Relaxed structures from a DFT study of Ru(CO) adsorbed on Al-terminated RuAl(100) precovered with 16.7 O per nm²

They can include metastable forms and reference structures, such as a clean host or a free molecule. Learned potentials proposed many of the starting structures, and made any amorphous part.

A slab (Al48CO19Ru37), relaxed in rev-vdW-DF2 with the first 48 atoms held:
105
Lattice="10.7907 0 0 -4.1503 9.9606 0 0 0 27.5" pbc="T T F"
Al 0 0 6
Al 4.15 0.83 6
Al 8.3 1.66 6
Al 1.66 2.49 6
Al 5.81 3.32 6
Al -0.83 4.15 6
Al 3.32 4.98 6
Al 7.471 5.81 6
Al 0.83 6.64 6
Al 4.98 7.471 6
Al -1.66 8.3 6
Al 2.49 9.131 6
Ru 2.075 0.415 7.496
Ru 6.225 1.245 7.496
Ru -0.415 2.075 7.496
Ru 3.735 2.905 7.496
Ru 7.886 3.735 7.496
Ru 1.245 4.565 7.496
Ru 5.395 5.395 7.496
Ru -1.245 6.225 7.496
Ru 2.905 7.056 7.496
Ru 7.055 7.886 7.496
Ru 0.415 8.716 7.496
Ru 4.565 9.546 7.496
Al 0 0 8.993
Al 4.15 0.83 8.993
Al 8.3 1.66 8.993
Al 1.66 2.49 8.993
Al 5.81 3.32 8.993
Al -0.83 4.15 8.993
Al 3.32 4.98 8.993
Al 7.471 5.81 8.993
Al 0.83 6.64 8.993
Al 4.98 7.471 8.993
Al -1.66 8.3 8.993
Al 2.49 9.131 8.993
Ru 2.075 0.415 10.489
Ru 6.225 1.245 10.489
Ru -0.415 2.075 10.489
Ru 3.735 2.905 10.489
Ru 7.886 3.735 10.489
Ru 1.245 4.565 10.489
Ru 5.395 5.395 10.489
Ru -1.245 6.225 10.489
Ru 2.905 7.056 10.489
Ru 7.055 7.886 10.489
Ru 0.415 8.716 10.489
Ru 4.565 9.546 10.489
Al 4.168 0.803 11.893
Al 5.753 3.326 11.867
Al 7.425 5.811 11.916
Al 0.868 6.635 11.905
Al -1.648 8.31 11.897
Al 0 0.021 12.047
Al 8.335 1.624 11.997
Al 1.616 2.479 12.037
Al -0.855 4.117 11.97
Al 3.302 4.929 11.972
Al 5.027 7.512 11.968
Al 2.549 9.175 11.999
Ru 7.726 3.73 13.333
Ru 2.161 0.368 13.42
Ru 6.181 1.33 13.36
Ru 3.788 2.757 13.371
Ru -1.247 6.254 13.36
Ru 2.954 7.047 13.421
Ru 7.124 7.83 13.417
Ru 0.431 8.703 13.432
Ru 1.258 4.622 13.509
Ru 5.322 5.389 13.464
Ru -0.482 2.126 13.585
Ru 4.618 9.51 13.599
Al -1.135 4.2 14.841
O 1.631 7.775 14.835
O 6.496 4.401 14.942
O 0.041 5.579 14.933
O -2.545 6.745 14.918
Al 8.131 1.673 15.005
O 4.231 6.352 14.951
O -0.869 9.438 15.048
Al 0.241 0.416 15.213
Al 2.073 2.429 15.294
O 2.158 4.206 15.43
Al 4.825 0.478 15.576
O 6.36 1.774 15.593
O 3.848 2.029 15.592
Al 5.267 3.245 15.7
Al 5.683 7.673 15.742
Al -1.916 8.186 15.888
O 4.335 8.848 15.883
O -3.601 8.848 16.038
Al 7.465 5.453 16.059
Al 0.655 6.786 16.125
Al 3.354 5.309 16.207
Al 2.685 8.398 16.277
O 0.994 1.577 16.449
O 8.799 4.328 16.431
Ru -0.847 2.437 16.556
O 6.35 6.493 16.825
O 1.449 9.465 16.785
O 4.539 4.271 16.877
O 2.323 6.654 16.89
O -0.767 7.372 16.875
C 8.884 1.53 17.773
O 8.203 0.92 18.488

A slab (Al48CO19Ru37), relaxed in rev-vdW-DF2 with the first 48 atoms held:
105
Lattice="10.7907 0 0 -4.1503 9.9606 0 0 0 27.5" pbc="T T F"
Al 0 0 6
Al 4.15 0.83 6
Al 8.3 1.66 6
Al 1.66 2.49 6
Al 5.81 3.32 6
Al -0.83 4.15 6
Al 3.32 4.98 6
Al 7.471 5.81 6
Al 0.83 6.64 6
Al 4.98 7.471 6
Al -1.66 8.3 6
Al 2.49 9.131 6
Ru 2.075 0.415 7.496
Ru 6.225 1.245 7.496
Ru -0.415 2.075 7.496
Ru 3.735 2.905 7.496
Ru 7.886 3.735 7.496
Ru 1.245 4.565 7.496
Ru 5.395 5.395 7.496
Ru -1.245 6.225 7.496
Ru 2.905 7.056 7.496
Ru 7.055 7.886 7.496
Ru 0.415 8.716 7.496
Ru 4.565 9.546 7.496
Al 0 0 8.993
Al 4.15 0.83 8.993
Al 8.3 1.66 8.993
Al 1.66 2.49 8.993
Al 5.81 3.32 8.993
Al -0.83 4.15 8.993
Al 3.32 4.98 8.993
Al 7.471 5.81 8.993
Al 0.83 6.64 8.993
Al 4.98 7.471 8.993
Al -1.66 8.3 8.993
Al 2.49 9.131 8.993
Ru 2.075 0.415 10.489
Ru 6.225 1.245 10.489
Ru -0.415 2.075 10.489
Ru 3.735 2.905 10.489
Ru 7.886 3.735 10.489
Ru 1.245 4.565 10.489
Ru 5.395 5.395 10.489
Ru -1.245 6.225 10.489
Ru 2.905 7.056 10.489
Ru 7.055 7.886 10.489
Ru 0.415 8.716 10.489
Ru 4.565 9.546 10.489
Al 4.169 0.803 11.893
Al 5.754 3.327 11.867
Al 7.425 5.811 11.916
Al 0.867 6.635 11.905
Al -1.647 8.31 11.897
Al 0 0.022 12.047
Al 8.335 1.624 11.997
Al 1.616 2.479 12.038
Al -0.855 4.117 11.971
Al 3.301 4.928 11.972
Al 5.027 7.513 11.968
Al 2.549 9.175 11.999
Ru 7.725 3.729 13.332
Ru 2.161 0.367 13.42
Ru 6.181 1.331 13.36
Ru 3.79 2.756 13.371
Ru -1.246 6.255 13.36
Ru 2.955 7.047 13.421
Ru 7.124 7.831 13.417
Ru 0.432 8.703 13.432
Ru 1.258 4.623 13.509
Ru 5.321 5.389 13.464
Ru -0.482 2.126 13.586
Ru 4.617 9.511 13.599
Al -1.135 4.202 14.84
O 1.632 7.776 14.835
O 6.495 4.401 14.941
O 0.041 5.581 14.934
O -2.545 6.747 14.918
Al 8.131 1.675 15.006
O 4.231 6.353 14.951
O -0.868 9.438 15.048
Al 0.243 0.417 15.215
Al 2.072 2.43 15.292
O 2.16 4.207 15.428
Al 4.824 0.479 15.577
O 6.36 1.775 15.593
O 3.847 2.03 15.591
Al 5.266 3.246 15.7
Al 5.685 7.674 15.743
Al -1.916 8.187 15.889
O 4.336 8.849 15.882
O -3.601 8.848 16.04
Al 7.465 5.453 16.057
Al 0.656 6.788 16.126
Al 3.354 5.311 16.206
Al 2.686 8.4 16.277
O 0.997 1.577 16.45
O 8.798 4.327 16.43
Ru -0.846 2.439 16.555
O 6.35 6.492 16.825
O 1.449 9.466 16.785
O 4.539 4.272 16.877
O 2.324 6.655 16.89
O -0.767 7.372 16.877
C 8.899 1.528 17.781
O 8.228 0.915 18.504

A slab (Al48CO19Ru37), relaxed in rev-vdW-DF2 with the first 48 atoms held:
105
Lattice="10.7907 0 0 -4.1503 9.9606 0 0 0 27.5" pbc="T T F"
Al 0 0 6
Al 4.15 0.83 6
Al 8.3 1.66 6
Al 1.66 2.49 6
Al 5.81 3.32 6
Al -0.83 4.15 6
Al 3.32 4.98 6
Al 7.471 5.81 6
Al 0.83 6.64 6
Al 4.98 7.471 6
Al -1.66 8.3 6
Al 2.49 9.131 6
Ru 2.075 0.415 7.496
Ru 6.225 1.245 7.496
Ru -0.415 2.075 7.496
Ru 3.735 2.905 7.496
Ru 7.886 3.735 7.496
Ru 1.245 4.565 7.496
Ru 5.395 5.395 7.496
Ru -1.245 6.225 7.496
Ru 2.905 7.056 7.496
Ru 7.055 7.886 7.496
Ru 0.415 8.716 7.496
Ru 4.565 9.546 7.496
Al 0 0 8.993
Al 4.15 0.83 8.993
Al 8.3 1.66 8.993
Al 1.66 2.49 8.993
Al 5.81 3.32 8.993
Al -0.83 4.15 8.993
Al 3.32 4.98 8.993
Al 7.471 5.81 8.993
Al 0.83 6.64 8.993
Al 4.98 7.471 8.993
Al -1.66 8.3 8.993
Al 2.49 9.131 8.993
Ru 2.075 0.415 10.489
Ru 6.225 1.245 10.489
Ru -0.415 2.075 10.489
Ru 3.735 2.905 10.489
Ru 7.886 3.735 10.489
Ru 1.245 4.565 10.489
Ru 5.395 5.395 10.489
Ru -1.245 6.225 10.489
Ru 2.905 7.056 10.489
Ru 7.055 7.886 10.489
Ru 0.415 8.716 10.489
Ru 4.565 9.546 10.489
Al 4.157 0.865 11.949
Al 5.741 3.296 11.897
Al 3.305 5.016 11.897
Al 7.438 5.809 11.924
Al 0.864 6.643 11.905
Al -1.642 8.297 11.904
Al 0.024 0.019 12.046
Al 8.308 1.612 11.999
Al 1.583 2.438 12.018
Al -0.862 4.108 11.964
Al 5.038 7.5 11.957
Al 2.543 9.178 11.991
Ru 7.718 3.709 13.336
Ru 6.17 1.295 13.39
Ru 3.65 3.034 13.351
Ru -1.212 6.211 13.368
Ru 2.961 7.055 13.408
Ru 7.118 7.83 13.426
Ru 0.435 8.704 13.442
Ru 2.21 0.357 13.46
Ru 1.268 4.591 13.456
Ru 5.356 5.361 13.455
Ru -0.517 2.1 13.562
Ru 4.639 9.477 13.578
Al -1.127 4.166 14.841
O 1.635 7.744 14.829
O 6.467 4.296 14.947
O 4.259 6.343 14.929
O -2.551 6.674 14.901
Al 8.143 1.626 14.991
O 0.126 5.468 14.985
O 2.461 3.952 15.118
O -0.831 9.366 15.068
Al 0.243 0.4 15.184
Al 2.297 2.148 15.419
O 6.382 1.629 15.609
Al 5.231 3.076 15.719
Al 5.702 7.629 15.729
Al 4.864 0.339 15.772
Al -1.921 8.111 15.867
O 4.364 8.803 15.899
Al 7.437 5.371 16.041
O -3.59 8.811 15.984
O 3.909 1.792 16.102
Al 3.412 5.214 16.099
Al 0.657 6.753 16.123
Al 2.747 8.256 16.274
O 8.796 4.279 16.426
O 0.976 1.545 16.465
Ru -0.846 2.404 16.559
O 4.58 4.227 16.841
O 2.333 6.485 16.815
O 6.371 6.456 16.813
O -0.779 7.307 16.869
O 1.506 9.251 16.893
C 8.826 1.548 17.757
O 8.117 0.981 18.479

A slab (Al48CO19Ru37), relaxed in rev-vdW-DF2 with the first 48 atoms held:
105
Lattice="10.7907 0 0 -4.1503 9.9606 0 0 0 27.5" pbc="T T F"
Al 0 0 6
Al 4.15 0.83 6
Al 8.3 1.66 6
Al 1.66 2.49 6
Al 5.81 3.32 6
Al -0.83 4.15 6
Al 3.32 4.98 6
Al 7.471 5.81 6
Al 0.83 6.64 6
Al 4.98 7.471 6
Al -1.66 8.3 6
Al 2.49 9.131 6
Ru 2.075 0.415 7.496
Ru 6.225 1.245 7.496
Ru -0.415 2.075 7.496
Ru 3.735 2.905 7.496
Ru 7.886 3.735 7.496
Ru 1.245 4.565 7.496
Ru 5.395 5.395 7.496
Ru -1.245 6.225 7.496
Ru 2.905 7.056 7.496
Ru 7.055 7.886 7.496
Ru 0.415 8.716 7.496
Ru 4.565 9.546 7.496
Al 0 0 8.993
Al 4.15 0.83 8.993
Al 8.3 1.66 8.993
Al 1.66 2.49 8.993
Al 5.81 3.32 8.993
Al -0.83 4.15 8.993
Al 3.32 4.98 8.993
Al 7.471 5.81 8.993
Al 0.83 6.64 8.993
Al 4.98 7.471 8.993
Al -1.66 8.3 8.993
Al 2.49 9.131 8.993
Ru 2.075 0.415 10.489
Ru 6.225 1.245 10.489
Ru -0.415 2.075 10.489
Ru 3.735 2.905 10.489
Ru 7.886 3.735 10.489
Ru 1.245 4.565 10.489
Ru 5.395 5.395 10.489
Ru -1.245 6.225 10.489
Ru 2.905 7.056 10.489
Ru 7.055 7.886 10.489
Ru 0.415 8.716 10.489
Ru 4.565 9.546 10.489
Al 5.732 3.283 11.935
Al -0.861 4.104 11.947
Al 3.33 4.955 11.919
Al 7.419 5.841 11.92
Al 0.876 6.655 11.87
Al -1.677 8.286 11.89
Al 10.772 0.034 12.015
Al 4.179 0.835 11.968
Al 8.311 1.629 12.019
Al 1.625 2.472 11.994
Al 5.055 7.528 11.982
Al 2.544 9.173 12.007
Ru 7.752 3.762 13.313
Ru -1.195 6.207 13.336
Ru 2.103 0.363 13.368
Ru 1.226 4.664 13.414
Ru 5.345 5.4 13.448
Ru 2.991 7.001 13.392
Ru 0.386 8.655 13.394
Ru 6.193 1.245 13.473
Ru 3.713 2.894 13.464
Ru 7.113 7.877 13.502
Ru -0.425 2.161 13.575
Ru 4.619 9.53 13.572
O 1.68 7.702 14.793
Al -1.048 4.21 14.884
O 6.493 4.391 14.909
O 0.102 5.608 14.913
O -2.533 6.63 14.861
Al 8.202 1.808 14.983
O 2.432 3.999 14.978
O 4.227 6.325 14.998
O -1.027 9.373 14.992
Al 0.044 0.398 15.226
Al 1.974 2.245 15.229
Al 2.701 9.091 15.424
Al 4.573 0.387 15.501
O 6.494 1.829 15.64
O 3.808 1.974 15.6
Al 5.301 3.171 15.685
O 7.104 8.704 15.702
Al 5.537 7.526 15.757
Al -1.963 8.072 15.835
O 4.417 8.917 15.809
Al 7.466 5.391 16.057
Al 3.312 5.17 16.168
Al 0.75 6.839 16.205
O 8.81 4.294 16.427
O 0.992 1.403 16.476
Ru -0.794 2.422 16.567
O 1.435 9.442 16.568
O 4.555 4.198 16.833
O 6.409 6.484 16.837
O -0.767 7.385 16.836
O 2.08 6.062 16.949
C 8.963 1.607 17.899
O 8.258 1.077 18.648

A slab (Al48CO19Ru37), relaxed in rev-vdW-DF2 with the first 48 atoms held:
105
Lattice="10.7907 0 0 -4.1503 9.9606 0 0 0 27.5" pbc="T T F"
Al 0 0 6
Al 4.15 0.83 6
Al 8.3 1.66 6
Al 1.66 2.49 6
Al 5.81 3.32 6
Al -0.83 4.15 6
Al 3.32 4.98 6
Al 7.471 5.81 6
Al 0.83 6.64 6
Al 4.98 7.471 6
Al -1.66 8.3 6
Al 2.49 9.131 6
Ru 2.075 0.415 7.496
Ru 6.225 1.245 7.496
Ru -0.415 2.075 7.496
Ru 3.735 2.905 7.496
Ru 7.886 3.735 7.496
Ru 1.245 4.565 7.496
Ru 5.395 5.395 7.496
Ru -1.245 6.225 7.496
Ru 2.905 7.056 7.496
Ru 7.055 7.886 7.496
Ru 0.415 8.716 7.496
Ru 4.565 9.546 7.496
Al 0 0 8.993
Al 4.15 0.83 8.993
Al 8.3 1.66 8.993
Al 1.66 2.49 8.993
Al 5.81 3.32 8.993
Al -0.83 4.15 8.993
Al 3.32 4.98 8.993
Al 7.471 5.81 8.993
Al 0.83 6.64 8.993
Al 4.98 7.471 8.993
Al -1.66 8.3 8.993
Al 2.49 9.131 8.993
Ru 2.075 0.415 10.489
Ru 6.225 1.245 10.489
Ru -0.415 2.075 10.489
Ru 3.735 2.905 10.489
Ru 7.886 3.735 10.489
Ru 1.245 4.565 10.489
Ru 5.395 5.395 10.489
Ru -1.245 6.225 10.489
Ru 2.905 7.056 10.489
Ru 7.055 7.886 10.489
Ru 0.415 8.716 10.489
Ru 4.565 9.546 10.489
Al 4.167 0.889 11.896
Al 1.602 2.45 11.932
Al 3.303 4.94 11.935
Al 7.431 5.835 11.901
Al 0.886 6.623 11.897
Al 5.051 7.471 11.941
Al -1.686 8.303 11.91
Al 2.535 9.191 11.946
Al 8.29 1.645 11.968
Al 5.711 3.267 11.993
Al -0.836 4.115 11.984
Al 0.047 0.051 12.098
Ru 7.791 3.815 13.344
Ru 0.439 8.723 13.349
Ru 2.35 0.356 13.445
Ru 3.519 2.942 13.448
Ru -1.183 6.238 13.386
Ru 2.999 7.039 13.372
Ru 4.585 9.468 13.44
Ru 6.101 1.228 13.488
Ru 1.224 4.578 13.506
Ru 5.348 5.354 13.456
Ru 7.076 7.847 13.48
Ru -0.346 2.149 13.654
Al 8.24 1.823 14.568
O 1.764 7.937 14.616
O 0.159 5.762 14.938
O -2.506 6.735 14.913
O 6.529 4.324 14.975
O 4.101 6.152 14.982
O 2.259 3.577 15.127
Al -0.959 4.332 15.069
Al 5.262 3.031 15.361
Al -2.054 8.513 15.361
Al 1.467 1.903 15.527
O 6.917 8.664 15.522
Al 5.382 7.34 15.639
Al 10.016 0.16 15.654
O 2.725 0.528 15.72
O 5.643 1.25 15.745
O 4.441 8.867 15.805
Al 3.19 4.912 16.109
Al 7.428 5.482 16.052
Al 1.059 7.216 16.13
Al 0.254 9.859 16.072
Al 2.953 9.906 16.063
O -0.533 8.175 16.224
O 8.368 1.312 16.3
O 8.799 4.544 16.544
O 4.386 3.775 16.647
O 0.339 1.033 16.736
Ru -0.816 2.727 16.812
O 2.097 6.037 16.818
O 6.218 6.411 16.819
O 1.668 9.009 16.874
C 0.545 3.557 17.68
O 1.392 3.868 18.416

A slab (Al48O18Ru36), relaxed in rev-vdW-DF2 with the first 48 atoms held:
102
Lattice="10.7907 0 0 -4.1503 9.9606 0 0 0 27.5" pbc="T T F"
Al 0 0 6
Al 4.15 0.83 6
Al 8.3 1.66 6
Al 1.66 2.49 6
Al 5.81 3.32 6
Al -0.83 4.15 6
Al 3.32 4.98 6
Al 7.471 5.81 6
Al 0.83 6.64 6
Al 4.98 7.471 6
Al -1.66 8.3 6
Al 2.49 9.131 6
Ru 2.075 0.415 7.496
Ru 6.225 1.245 7.496
Ru -0.415 2.075 7.496
Ru 3.735 2.905 7.496
Ru 7.886 3.735 7.496
Ru 1.245 4.565 7.496
Ru 5.395 5.395 7.496
Ru -1.245 6.225 7.496
Ru 2.905 7.056 7.496
Ru 7.055 7.886 7.496
Ru 0.415 8.716 7.496
Ru 4.565 9.546 7.496
Al 0 0 8.993
Al 4.15 0.83 8.993
Al 8.3 1.66 8.993
Al 1.66 2.49 8.993
Al 5.81 3.32 8.993
Al -0.83 4.15 8.993
Al 3.32 4.98 8.993
Al 7.471 5.81 8.993
Al 0.83 6.64 8.993
Al 4.98 7.471 8.993
Al -1.66 8.3 8.993
Al 2.49 9.131 8.993
Ru 2.075 0.415 10.489
Ru 6.225 1.245 10.489
Ru -0.415 2.075 10.489
Ru 3.735 2.905 10.489
Ru 7.886 3.735 10.489
Ru 1.245 4.565 10.489
Ru 5.395 5.395 10.489
Ru -1.245 6.225 10.489
Ru 2.905 7.056 10.489
Ru 7.055 7.886 10.489
Ru 0.415 8.716 10.489
Ru 4.565 9.546 10.489
Al 4.152 0.802 11.881
Al 5.773 3.344 11.87
Al 7.448 5.813 11.915
Al 0.849 6.626 11.916
Al 5.027 7.508 11.947
Al -1.627 8.295 11.924
Al 8.335 1.632 11.983
Al 1.612 2.506 12.045
Al -0.857 4.104 11.987
Al 3.296 4.927 11.98
Al 2.541 9.165 11.986
Al 10.777 0.024 12.051
Ru 6.167 1.334 13.332
Ru 2.156 0.41 13.403
Ru 3.808 2.754 13.367
Ru 7.752 3.762 13.358
Ru -1.225 6.19 13.417
Ru 2.951 7.054 13.42
Ru 7.135 7.839 13.395
Ru 0.445 8.705 13.433
Ru 1.229 4.634 13.524
Ru 5.329 5.415 13.453
Ru 4.57 9.473 13.545
Ru -0.521 2.092 13.607
Al 8.141 1.631 14.847
O 1.612 7.747 14.847
O 6.504 4.492 14.928
O 4.272 6.43 14.926
O -2.527 6.843 14.894
O -0.003 5.438 15.022
O -0.84 9.53 15.03
Al -1.076 3.958 15.196
Al 0.359 0.721 15.427
O 2.275 4.355 15.407
Al 4.875 0.522 15.544
Al 2.26 2.601 15.487
O 6.488 1.829 15.603
O 4.003 2.126 15.59
Al 5.721 7.835 15.7
Al 5.416 3.299 15.795
Al -1.882 8.28 15.867
O 4.319 8.941 15.867
O -3.566 9.006 15.974
Al 7.479 5.57 16.055
Al 0.669 6.726 16.123
Al 3.463 5.417 16.235
Al 2.676 8.431 16.265
O 1.198 1.764 16.53
O 8.68 4.404 16.51
O 6.352 6.641 16.779
O -0.725 7.435 16.823
O 1.489 9.545 16.775
O 4.616 4.341 16.913
O 2.358 6.705 16.91
